Computed values

r2SCAN+D3(BJ)-ATM gives LiORb5STe (P4mm, #99) (remark: doubtful: it includes the strain energy of another functional's geometry) a formation energy of -1.3 eV per atom. optB88-vdW gives the Ru-Ir-Ag compound Ru2IrAg (Pmmm, #47) a formation energy of 0.4 eV per atom. MACE-MPA-0 (machine-learned potential) gives Co2FeGe4MnSc2 (C222, #21) (remark: not the ground state) a formation energy of -0.5 eV per atom. DFT-PBEsol gives ordered Li3Sb0.5As0.5 (P4/mmm, #123) ((1+1) SL) a formation energy of -0.7 eV per atom. DFT-r2SCAN predicts that Na2AgRhCl6 (sodium silver rhodium chloride) (R3, #146) has a formation energy of -1.3 eV per atom. DFT-PBEsol gives YSc2AlN4 (yttrium scandium aluminum nitride) (R3m, #160) a formation energy of -1.7 eV per atom. DFT (LDA) gives CaS2Se2Zn3 (Amm2, #38) a formation energy of -1.0 eV per atom. LAK predicts that BaIn2S2Se2 (Cccm, #66) (remark: doubtful: it includes the strain energy of another functional's geometry) has a formation energy of -1.3 eV per atom. DFT (LDA) predicts that GeMoS6Zr (P3m1, #156) has a formation energy of -0.9 eV per atom. DFT-PBEsol predicts that Sc4MoWN8 (scandium molybdenum tungsten nitride) (F222, #22) has a formation energy of -1.2 eV per atom. DFT-r2SCAN predicts that BeSnGe2P4 (I-4) has a formation energy of 0.0 eV per atom. In experiments on PbO2 (plattnerite, P42/mnm), the formation enthalpy is -277.4 kJ/mol (298.15 K). DFT (LDA) gives PbO2 (Pnma) (remark: doubtful: it includes the strain energy of another functional's geometry) a formation energy of -1.1 eV per atom.